r2SCAN+rVV10 gives La4BiSe3 (lanthanum bismuth selenide) (I4/mmm) a band centre from the Fermi level (filled shells, Bi 6p) of -2.64 eV, an electrons per atom (filled shells, Se 4p) of 4.5 and a band centre from the Fermi level (filled shells, Se 4p) of -4.35 eV.
r2SCAN+rVV10 predicts that Ag3Sn4Te8 (C2/m) has a band centre from the Fermi level (filled shells, Te 5s) of -11.27 eV, an electrons per atom (filled shells, Te 5p) of 4.4 and a band centre from the Fermi level (filled shells, Te 5p) of -2.77 eV.
r2SCAN+rVV10 gives Bi3Te4 (C2/m) a band centre from the Fermi level (filled shells, Te 5p) of -3.04 eV.
DFT-r2SCAN predicts that Zr3InC2 MAX phase has a band centre from the Fermi level (filled shells, C 2p) of -3.00 eV.
r2SCAN+rVV10 gives La3TeS2 (P-3m1) a band centre from the Fermi level (filled shells, Te 5p) of -3.76 eV, an electrons per atom (filled shells, S 3p) of 4.5 and a band centre from the Fermi level (filled shells, S 3p) of -4.69 eV.
r2SCAN+rVV10 predicts that Sr4LaTe5 (strontium lanthanum telluride) (I4/mmm) has a band centre from the Fermi level (filled shells, Te 5p) of -3.53 eV.
r2SCAN+rVV10 gives PuBr5Cl (Cm) a band centre from the Fermi level (filled shells, Cl 3p) of -2.64 eV.
r2SCAN+rVV10 predicts that CsK3U2Te6 (cesium potassium uranium telluride) (C2/m) has a band centre from the Fermi level (filled shells, U 5f) of -0.79 eV, an electrons per atom (filled shells, Te 5s) of 1.7, a band centre from the Fermi level (filled shells, Te 5s) of -10.42 eV, an electrons per atom (filled shells, Te 5p) of 4.7 and a band centre from the Fermi level (filled shells, Te 5p) of -1.92 eV.
r2SCAN+rVV10 gives CsPdPaSe3 (cesium palladium protactinium selenide) (P21/m) a band centre from the Fermi level (filled shells, Pa 5f) of -2.14 eV, an electrons per atom (filled shells, Se 4p) of 4.5 and a band centre from the Fermi level (filled shells, Se 4p) of -3.54 eV.
r2SCAN+rVV10 gives Cu2MnAlTe4 (copper manganese aluminum telluride) (I-42m) a band centre from the Fermi level (filled shells, Te 5s) of -11.34 eV, an electrons per atom (filled shells, Te 5p) of 4.6 and a band centre from the Fermi level (filled shells, Te 5p) of -2.85 eV.
DFT-r2SCAN predicts that BaYCo4P4 (P4/mmm) has a band centre from the Fermi level (filled shells, P 3p) of -4.62 eV.
r2SCAN+rVV10 gives CsMnP2S7 (C2) a band centre from the Fermi level (filled shells, S 3p) of -3.21 eV.
r2SCAN+rVV10 gives PtAlTe4 (platinum aluminum telluride) (C2/m) a band centre from the Fermi level (filled shells, Te 5p) of -3.01 eV.
r2SCAN+rVV10 gives Sn6As2TeS3 (C2/m) a band centre from the Fermi level (filled shells, S 3p) of -3.69 eV.
r2SCAN+rVV10 predicts that K3CrNp3S8 (R-3m) has a band centre from the Fermi level (filled shells, Np 5f) of -1.03 eV, an electrons per atom (filled shells, S 3p) of 4.7 and a band centre from the Fermi level (filled shells, S 3p) of -3.20 eV.
r2SCAN+rVV10 gives GeTaTe4 (Cmc21) a band centre from the Fermi level (filled shells, Te 5s) of -11.59 eV, an electrons per atom (filled shells, Te 5p) of 4.1 and a band centre from the Fermi level (filled shells, Te 5p) of -3.31 eV.